rhombohedral RbLaO2 (space group R3m, #160) by PET-MAD-S 1.6 (machine-learned potential) → lowest ω_opt(Γ) (< 0 if imaginary) 47.03 cm⁻¹